First-principles data

optB86b-vdW gives a van der Waals heterostructure of monolayer ZrSe2 on polar monolayer In2S3 (α-In2Se3 structure) (ZrSe2 (1×1) on the four-coordinate face of the polar monolayer (1×1), the latter strained to match and polarized toward the interface) (remark: not checked against measurements) an E_VBM(ZrSe2) − E_VBM(polar layer) of -0.209 eV, a valence band maximum of ZrSe2 relative to the vacuum level below the polar layer of -7.179 eV and a ZrSe2 CBM referenced to the vacuum level on the polar-layer side of -6.784 eV.

HSE predicts that GaNb4S8 (F-43m) (after r2SCAN structural relaxation) has an average carrier speed at the Fermi level of 2.05 ×10⁵ m/s.

r²SCAN predicts that Cl hopping between interstitial positions in OsAl (Pm-3m) (Cl surrounded by 3 Al and 2 Os at the rate-determining saddle point for three-dimensional diffusion) has a Bader charge on Cl of -1.06 e and a Cl Bader volume of 14.3 Å3.

PBEsol ΔSCF on HSE06 geometries predicts that a Ga atom (bonded to 3 O at 1.84 to 1.94 Å and 1 N at 1.86 Å; bonded to the added N; 0.2 Å into the amorphous HfO2 from the interface) at an O vacancy with 2 N in place of 2 O beside it (charge +2; 0.8 Å into the amorphous InGaZn4O7 from the interface) in a stack of HfO2 on InGaZn4O7 (both amorphous) (remark: atoms' shifts narrowly missed their lab check; one small model of the interface; includes a wider rearrangement of the stack; atoms move off their sites) has a XPS binding-energy shift of Ga 2p from the same atom's defect-free value of 0.08 eV, an initial-state Ga 2p binding energy shift relative to the same atom in the defect-free structure of 0.37 eV and a final-state relaxation contribution to the Ga 2p BE shift vs. the same atom with no defect of -0.29 eV.

B2GP-PLYP-D3(BJ)//ωB97X-D3(BJ) gives the gas-phase dissociative ionization e⁻ + Mo(allyl)2 → Mo(allyl)⁺ + allyl + 2 e⁻ (remark: not checked against measurements; a ground state's spin is unsure) a thermochemical threshold at 0 K of 9.42 eV.

DD-r2SCAN + one-dimensional multiphonon theory with HSE06 coupling predicts that an interstitial Rh atom in monoclinic hafnium(IV) oxide (P2_1/c) (total magnetic moment 1 μB for q = 0 and 0 μB for q = -1) (remark: one charge is never the lowest (negative U); a lower electronic state was found; one vibration describes it poorly; such values missed their lab check badly, and real capture can be far faster) has a direct multiphonon electron capture cross-section at 300 K, charge state 0 of 2.1e-15 cm².

r2SCAN+rVV10 gives yttrium- and titanium-doped Pca2_1 ZrO2 with the two dopants on 12.5% and 6.25% of the cation sites respectively and 3.12% of the O sites vacant for charge compensation (fully relaxed, one Zr26Y4Ti2O62 SQS, uniform shift-across (SA) switching path through Pbcm, O passing through the cation planes) (remark: the polar phase is strongly distorted) an average anion displacement relative to the cations of 0.779 Å and a path-averaged Z* per anion of -1.99 e.

HSE06-D3(BJ)//r2SCAN+rVV10 gives the etch reaction ZrF4(s) + 4 HI(g) → ZrI4(g) + 4 HF(g) of bulk ZrF4 (C2/c) (remark: only r2SCAN+rVV10 has a lab check's verdict) an overall energy of reaction per atom etched of 3.02 eV.

rev-vdW-DF2 gives an adlayer of EtCp on Ni/Si-terminated NiSi(010) (axes b < a < c) (1.73 nm² of surface per periodic cell) (remark: lies above a mixture of thinner and denser layers in rev-vdW-DF2) a Φ at 4.0 adsorbates per nm² of 3.79 eV and a layer-averaged Bader charge of the adsorbates at a surface density of 4.0 nm⁻² of -0.63 e.

r²SCAN predicts that cubic Laves phase Al2La (remark: not checked against measurements) has a ballistic conductance per unit area across the (001) plane of 0.454 ×10¹⁵ S/m², a ballistic conductance per unit area across the (110) plane of 0.448 ×10¹⁵ S/m², a ballistic conductance per unit area across the (111) plane of 0.454 ×10¹⁵ S/m² and an average Sharvin conductance per unit area over all plane orientations of 0.454 ×10¹⁵ S/m².

r²SCAN gives a F substitutional on O neighboring an O vacancy in beta-gallium sesquioxide (q = +1, 3-fold coordinated O site, host O–Ga bond lengths 1.84–1.94 Å) a Bader charge of one Ga atom 3.2 Å from the defect center of 1.90 e, a Bader charge of one O atom 3.3 Å from the defect center of -1.29 e, a Bader charge of one Ga atom 3.3 Å from the defect center of 2.01 e, a 5-atom average of the O net atomic charge (Bader) at 3.7 Å from the defect center of -1.30 e and a Bader charge of one O atom 4.3 Å from the defect center of -1.30 e.

PBEsol on rescaled r2SCAN geometries predicts that a free-standing 0.81 nm diameter [110] nanowire of ZrN (Fm-3m) (14 atoms per repeat, as Zr7N7, in a competing spin state with moments of up to 0.38 μB that sum to 0.77 μB) has a relative energy per cell of 14 atoms (reference spin state: largest moment 0.37 μB, sum of moments 0.59 μB) of 0.001 eV.